[r²SCAN] interstitial Ru in amorphous MgAl₂O₄, charge state +1, ground-state site in each structural model, averaged over models (remark: a learned potential made the glass): Bader effective charge of Ru, positive for electron loss = 0.59 e, net magnetic moment (spin) = 3 μ_B
[r2SCAN on r2SCAN+rVV10 geometries] Ru(0001) surface with a 1/4 ML p(2×2) oxygen adlayer in hcp hollow sites, surface Ru atom (bonded to 9 Ru, and to C of the adsorbate; 1.2 Å below the adsorbate-free surface's top heavy atom) beside reacted ZnMe2 (split into CH3Zn (on Ru) and CH3 (on Ru)), areal coverage of 0.99 per square nanometer (remark: other products may be lower): atoms-in-molecules (AIM) charge on Ru in the ground state = 0.14 e, Bader charge of Ru with the core hole (hole charge included) = -0.20 e
[r2SCAN on r2SCAN+rVV10 geometries] clean TiN(100), Ru atom (bonded to 8 C) of intact adsorbed RuCpEt(CO)2, areal coverage of 0.86 per square nanometer: atoms-in-molecules (AIM) charge on Ru in the ground state = 0.71 e, Bader charge of Ru with the core hole (hole charge included) = 0.32 e, core-hole-induced increase in the adsorbate's Bader electron count (overestimates CT) = 0.88
[r²SCAN] Ta₄N₅ [I4/m], diffusion of interstitial Ru: ruthenium Bader net charge in the minimum-energy state = 0.87 e, magnetic moment of Ru in the lowest-energy state = 0 μ_B, relaxation volume in the lowest-energy state = 5.6 Å³, shortest Ru–N interatomic distance in the most stable configuration = 2.18 Å